DFT results

HSE06 predicts that the tetragonal Ga2NiRuLa(1 0 0) surface (P4/nmm, No. 129) (4.3 Å thick film) (remark: doubtful: it includes the strain energy of another functional's geometry) has a surface energy of 1.11 J/m2.
PBEsol gives the neutral V_Y defect in tetragonal AgYS2 (P-421m, No. 113) (calculated in a cell of 32 atoms) (remark: doubtful: the moment doesn't fit the electron count, so bands are partly filled on this k-mesh) a net spin moment of the cell of 0.724 μB and a largest spin moment on one atom of 0.066 μB.
vdW-DF-cx gives the neutral V_Ru defect in hexagonal RuNbGe (P-6m2, No. 187) (relative to the pure elements, supercell of 36 atoms) (remark: doubtful: it includes the strain energy of another functional's geometry) a defect formation energy of 2.29 eV.
r2SCAN gives monoclinic Ga2Sr5 (C2/c, No. 15) a volume of 40.6 Å³/atom.
HSE06 predicts that the (100) surface of KAuO2 (Cmcm) (6.5 Å film) has a theoretical band gap of 2.52 eV.
LDA gives Nb3S4 (P63/m) a density of states within about 0.4 eV of the Fermi level of 0.451 states/eV per atom.
PBEsol+DMFT gives the Ti_Ta defect in AlB2-type TaB2 (1 of 8 replaced) a largest lasting moment of a d shell in the paramagnet of 0.057 μB and a largest instantaneous moment of a d shell of 1.563 μB.
rev-vdW-DF2 predicts that the neutral Ar_i defect in monoclinic Pt3SrP (C2/m, No. 12) (calculated in a cell of 30 atoms) has a density of states within about 0.4 eV of the Fermi level of 0.339 states/eV per atom.
r2SCAN+D3(BJ) predicts that a sheet of Bi4Sb2SeTe8 (Cm) (2 layers) has a mean distance to the nearest neighbour of 3.008 Å, a height between the outermost atoms of 18.06 Å and a mean spacing of the layers of 10.45 Å.
AM05 gives the neutral V_Ga defect in tetragonal GaCuSrSi2 (I-4m2, No. 119) (relative to the pure elements, supercell of 25 atoms) (remark: doubtful: it includes the strain energy of another functional's geometry) a defect formation energy of 0.87 eV.
HSE06 predicts that the trigonal Pd2Co3Fe(11-20) surface (P3m1, No. 156) (5.2 Å thick film) (remark: doubtful: it includes the strain energy of another functional's geometry) has a surface energy of 1.64 J/m2.
r2SCAN predicts that I substituting for Br (4-fold site) in RbBr2Cl (P-1) (1 in 12) (remark: doubtful: it includes the strain energy of another functional's geometry) has a substitution energy of -0.15 eV.
r2SCAN predicts that the tetragonal Mo2WO6(1 0 0) surface (P42/mnm, No. 136) (7.4 Å thick film) has a work function of 6.16 eV.
HSE06 predicts that the trigonal AlGa5N3As3(10-10) surface (P31m, No. 157) (5.3 Å thick film) has a theoretical smallest direct gap of 1.761 eV.
r2SCAN gives Zr substituting for Nb (14-fold site) in Nb3N (Pnma) (1 in 24) a density of states within about 0.4 eV of the Fermi level of 0.502 states/eV per atom.
SOGGA11 predicts that the neutral O_i defect in rhombohedral LuLiS2 (R-3m, No. 166) (relative to the pure elements, supercell of 28 atoms) (remark: doubtful: it includes the strain energy of another functional's geometry) has a defect formation energy of -0.20 eV.
SevenNet-l3i5 (machine-learned potential) predicts that the L10 NiCo(1 1 0) surface (P4/mmm, No. 123) (8.6 Å thick film) has a surface energy of 2.60 J/m2.
LDA predicts that tetragonal MoNbO5 (P4/nmm, No. 129) (remark: doubtful: it includes the strain energy of another functional's geometry) has an energy of formation of -2.60 eV/atom.
LDA predicts that S substituting for O in Ba2MgMoO6 (Fm-3m) (1 in 24) (remark: doubtful: it includes the strain energy of another functional's geometry) has a substitution energy of 4.49 eV.
r2SCAN predicts that the neutral As_i defect in monoclinic La6AsP2Se3 (C2/m, No. 12) (relative to the pure elements, supercell of 36 atoms) has a defect formation energy of 1.88 eV.
B1WC gives the Mo_Zn defect in wurtzite ZnSe (1 of 18 replaced) (remark: doubtful: a missing or small moment may come from starting with too little spin, or none) a theoretical widest gap near the Fermi level of 1.463 eV, a theoretical gap between filled and empty levels of 0.951 eV, a net spin moment of the cell of 0.000 μB and a largest spin moment on one atom of 0.001 μB. As measured, undoped ZnSe (wurtzite, P63mc) has a band gap of 2.83 eV (300 K, direct).
MACE-MPA-0+D3(BJ) (machine-learned potential) predicts that the As_S defect (site 4 of 5) in monoclinic MoW3S5Te3 (Pm, No. 6) (1 of 10 replaced) has a substitution energy of 1.42 eV.
SevenNet-0 (machine-learned potential) predicts that monoclinic SiC3O8 (C2, No. 5) has an elastic Debye temperature of 667.1 K.
HSE06 gives the Sb_Te defect in tetragonal Ra2TeF2 (I4/mmm, No. 139) (1 of 5 replaced) (remark: doubtful: the cell's symmetry or starting geometry may have kept it from a lower structure) a substitution energy of 2.73 eV.
PET-OMat-S (machine-learned potential) predicts that rhombohedral InYSe2 (R3m, No. 160) has a bulk modulus of 36 GPa.
r2SCAN+rVV10 predicts that the tetragonal Al2CuCo3(1 1 0) surface (P4mm, No. 99) (5.9 Å thick film) has a theoretical band gap of 0.00 eV.
r2SCAN predicts that trigonal Zr2LiN3 (P-3m1, No. 164) (remark: doubtful) has a mean electron mass of 0.68 m_e.
r2SCAN predicts that the neutral V_Sn defect (2-fold site) in monoclinic Sn2Ge2STe3 (Pm, No. 6) (relative to the pure elements, supercell of 32 atoms) (remark: doubtful: it includes the strain energy of another functional's geometry) has a defect formation energy of 1.49 eV.
HSE06 predicts that rhombohedral Zn4Cd4SeO7 (R3m, No. 160) (two widely spaced dopants) (remark: doubtful: it includes the strain energy of another functional's geometry) has an interaction energy of the pair (negative for attraction) of -1.137 eV.
r2SCAN predicts that rhombohedral AlMg3Ba2 (R-3m, No. 166) has a density of states within about 0.4 eV of the Fermi level of 0.761 states/eV per atom.
r2SCAN predicts that monoclinic Pb2AgClBr4 (C2/m, No. 12) has a hole mass (harmonic mean over directions) of 1.116 m_e, a shear modulus (Hill average) of 11.88 GPa, a Young's modulus (Hill average) of 31.81 GPa, a Poisson's ratio (Hill average) of 0.339 and a longitudinal speed of sound in a polycrystal of 2.753 km/s.
PBEsol predicts that the rhombohedral CrTa12(10-11) surface (R-3m, No. 166) (9.2 Å thick film) has a surface energy of 2.64 J/m2.